DFT results

Crystal	System	Method	Remark	Result
α-cristobalite SiO2(101) with 4.9 single silanols per nm²	etch step (*O)3SiBr + H2O(g) → (*O)2SiBr(OH) + *OH (H2O breaking the Si-O back bond), 1.63 nm² cell	rev-vdW-DF2//r2SCAN+rVV10	not checked against measurements	adsorption energy before reaction (negative if bound) -0.59 eV; reaction energy (from the separated reactants to the product) 1.03 eV; reaction energy (from the separated reactants to the product, at the best site found) -0.12 eV
β-Si₃N₄(0001) surface with 6.0 NH₂/nm² and 6.0 NH/nm²	reaction N-H* + SiHCl3 → N-SiCl3* + H2 (first ligand exchange), slab area 1.50 nm² per cell	HSE06-D3(BJ)//r2SCAN+rVV10	not checked against measurements	adsorption energy before reaction (negative if bound) -0.74 eV; reaction energy (from the separated reactants to the separated products) -1.19 eV; reaction energy (from the separated reactants to the adsorbed products, before desorption) -1.28 eV; desorption energy of the gaseous product 0.08 eV
otherwise hydrogen-terminated Si(001) 2x1 surface	reaction GeCl4(g) → GeCl3* + Cl* (dissociative adsorption; GeCl3 goes to the Ge atom and Cl to the Si atom) at the two atoms of one dimer (bare Si and bare Ge), periodic surface cell, 2.36 nm²	HSE06-D3(BJ)//r2SCAN+rVV10	not checked against measurements	adsorption energy before reaction (negative if bound) -0.59 eV; reaction energy (from the separated reactants to the product) -3.29 eV
Si(111) with one F bonded to every outermost Si atom	etch step (*Si)3Si• + CCl4(g) → (*Si)3SiCl + CCl3(g) (the dangling bond taking Cl from CCl4), 1.15 nm^2 surface supercell	HSE06-D3(BJ)//r2SCAN+rVV10 with a CCSD(T) cluster correction	not checked against measurements	adsorption energy before reaction (negative if bound) -0.44 eV; reaction energy (from the separated reactants to the separated products) -1.23 eV; reaction energy (from the separated reactants to the adsorbed products, before desorption) -1.51 eV; desorption energy of the gaseous product 0.28 eV
hydroxylated monoclinic HfO₂(1̄11) surface with terminal and bridging OH densities of 2.3 and 2.3 nm⁻², respectively	reaction O-H* + TiCl4 → O-TiCl3* + HCl (first ligand exchange), periodic surface cell, 1.31 nm²	RPBE//r2SCAN+rVV10	not checked against measurements	adsorption energy before reaction (negative if bound) -0.13 eV; reaction energy (from the separated reactants to the separated products) -0.38 eV; reaction energy (from the separated reactants to the adsorbed products, before desorption) -0.34 eV; desorption energy of the gaseous product -0.04 eV
chlorine-covered germanium (110) surface	reaction H2(g) + Cl* → H* + HCl(g) (exchange with a surface group; the two bonds swap partners) at a surface Ge atom, periodic surface cell, 1.36 nm²	ωB97M-V//r2SCAN+rVV10	not checked against measurements; includes the strain of a crowded layer	adsorption energy before reaction (negative if bound) -0.06 eV; reaction energy (from the separated reactants to the separated products) 0.11 eV; reaction energy (from the separated reactants to the adsorbed products, before desorption) -0.09 eV; desorption energy of the gaseous product 0.19 eV
otherwise H-covered 4H-SiC(000-1)	reaction H2(g) + Cl* → H* + HCl(g) (exchange with a surface group; the two bonds swap partners) at a surface C atom, a neighbouring C bears H, 0.98 nm² cell	RPBE//r2SCAN+rVV10	not checked against measurements	adsorption energy before reaction (negative if bound) 0.01 eV; reaction energy (from the separated reactants to the separated products) -0.95 eV; reaction energy (from the separated reactants to the adsorbed products, before desorption) -0.89 eV; desorption energy of the gaseous product -0.05 eV
bare GaN(112̄0)	reaction GaCl3(g) → GaCl2* + Cl* (dissociative adsorption; GaCl2 goes to the Ga atom and Cl to the N atom) at two bonded surface atoms (bare Ga and bare N), periodic surface cell, 1.14 nm²	HSE06-D3(BJ)//r2SCAN+rVV10	not checked against measurements	adsorption energy before reaction (negative if bound) -3.37 eV; reaction energy (from the separated reactants to the product, at the best site found) -1.54 eV